Within r²SCAN, a Si_3≡C• defect near the interface of SiO2 on the polar faces of 4H-SiC (0.8 Å into the 4H-SiC from interface 2, the C face, (000-1), of 4H-SiC against SiO2, total charge 0, reaction: C-H + H2O → C-OH + H2) (remark: one path at one site in one model; not checked against measurements) is found to have an initial-state energy E_IS referenced to the isolated neutral passivated dangling bond and H2O(g) of -0.27 eV and an energy of the reaction end point, taking the isolated charge-neutral passivated site plus H2O(g) as zero of 2.06 eV.
Within r2SCAN+rVV10, a near-interface Ga dangling bond with three N back-bonds at SiO2 on both polar faces of Al0.25Ga0.75N (0.6 Å into the Al0.25Ga0.75N from interface 1, the metal face, (0001), of Al0.25Ga0.75N against SiO2, total charge 0, reaction: among the atoms of Ga-H + H2O, a step that breaks Ga-H, Ga-O and O-H and forms Al-O, Ga-O and H-H) (remark: one path at one site in one model; may include a change elsewhere in the stack; not checked against measurements) is found to have an initial-state energy E_IS referenced to the isolated neutral passivated dangling bond and H2O(g) of -1.76 eV and an energy of the reaction end point, taking the isolated charge-neutral passivated site plus H2O(g) as zero of -0.83 eV.
Within r²SCAN, the •Ge≡O3 defect near the GeO2/Ge(001) interface (3.7 Å into the amorphous GeO2 from interface 2, total charge 0, reaction: Ge-Cl + H2O → Ge-OH + HCl) (remark: one path at one site in one model; an end point may not be fully relaxed; not checked against measurements) is found to have an initial-state energy E_IS referenced to the isolated neutral passivated dangling bond and H2O(g) of -0.08 eV, an energy of the activated complex (ref. charge-neutral passivated site alone and free H2O) of 0.57 eV and an energy of the reaction end point, taking the isolated charge-neutral passivated site plus H2O(g) as zero of -0.38 eV.
Within r²SCAN, a Si dangling bond (backed by three Si) near the interface of HfO2 on Si(001) (0.7 Å into the Si from interface 2, the lower (001) face of Si against HfO2, total charge 0, reaction: Si-F + H2O → Si-OH + HF) (remark: one path at one site in one model; an end point may not be fully relaxed; the path dips below its start; not checked against measurements) is found to have an initial-state energy E_IS referenced to the isolated neutral passivated dangling bond and H2O(g) of -0.77 eV.